Calculated properties

Task: estimate the HSE06-D3(BJ)//r2SCAN+rVV10 with a CCSD(T) cluster correction result for the etch step (*Ge)(*GeH)2GeH + H2O(g) → (*Ge)(*GeH)2Ge(OH) + H2(g) (H2O replacing H) on Ge(110), with one H on each top Ge atom (1.36 nm² cell) (remark: not checked against measurements).
Answer: adsorption energy E_ads before reaction (negative = exothermic) -0.12 eV, reaction energy ΔE_r (free reactants → free products) 0.04 eV, adsorbed product complex energy with respect to the isolated reactants -0.01 eV and desorption energy of the gas-phase product 0.05 eV

Q: What does r2SCAN+rVV10 give for the reaction O-H* + Si(OMe)4 → O-Si(OMe)3* + MeOH (first ligand exchange) on amorphous SiO₂ surface bearing 4.1 OH groups per nm² (1.45 nm² supercell) (remark: not checked against measurements; one patch of a glass that a learned potential made)?
A: The E_ads before reaction (negative = bound) is -1.27 eV, the net reaction energy including product desorption, from separated reactants to separated products is -0.54 eV, the E_rxn at the most stable site found (separated products vs. separated reactants) is -0.91 eV, the product-complex energy relative to the separated reactants (products adsorbed, not yet desorbed) is -0.90 eV and the desorption energy of the gaseous product is 0.37 eV.

Q: What does HSE06-D3(BJ)//r2SCAN+rVV10 with a ωB97M-V cluster correction give for the etch step (*Si)SiCl3 + Cl(g) → *Si• + SiCl4(g) (Cl• breaking the last Si-Si back bond; once the site has reacted with 2 HCl) on Si(111) with one H bonded to every outermost Si atom (1.15 nm² supercell) (remark: not checked against measurements; its electronic state is in doubt; without the halogen atom's spin-orbit coupling)?
A: The E_ads before reaction (negative = bound) is -0.16 eV.

Q: What does r2SCAN+rVV10 give for the reaction SiCl4(g) → SiCl3* + Cl* (dissociative adsorption; SiCl3 goes to the Ge atom and Cl to the Si atom) at neighbouring atoms of two dimers in one row (bare Si and bare Ge) on otherwise H-covered Si(001)-2×1 (2.36 nm² cell) (remark: not checked against measurements)?
A: The E_ads before reaction (negative = bound) is -0.34 eV and the energy change on going from the separated reactants to the product is -2.45 eV.

Q: What does rev-vdW-DF2//r2SCAN+rVV10 give for the reaction Hf(NMe2)4 → Hf(NMe2)3* + NMe2* (dissociative adsorption) on clean GaAs(110) (1.35 nm² supercell) (remark: not checked against measurements)?
A: The E_ads before reaction (negative = bound) is -1.46 eV, the energy change on going from the separated reactants to the product is -0.85 eV and the reaction energy at the most stable site found, from separated reactants to product is -1.16 eV.

Q: What does rev-vdW-DF2//r2SCAN+rVV10 give for the reaction N2(g) → N2* (addition to dangling bonds; one N atom bonds to each site) at two top atoms that surface each other across a trough (bare Si and bare C) on otherwise H-covered 4H-SiC(112̄0) (1.07 nm² supercell) (remark: not checked against measurements; one of the step's bonds has already formed)?
A: The E_ads before reaction (negative = bound) is -0.55 eV.

Q: What does RPBE//r2SCAN+rVV10 give for the etch step (*N)2(*NH)Si(OCH3) + HF(g) → (*N)2SiF(OCH3)···*NH2 (HF adding across the Si-N back bond (to *NH)) on β-Si₃N₄(0001) with a mixed termination of 6.0 NH₂ nm⁻² and 6.0 NH nm⁻² (cell area 1.50 nm²) (remark: not checked against measurements)?
A: The adsorption energy E_ads before reaction (negative = exothermic) is -0.44 eV, the E_rxn (product minus isolated reactants) is 0.84 eV and the reaction energy from separated reactants to product at the most favorable site found is 0.78 eV.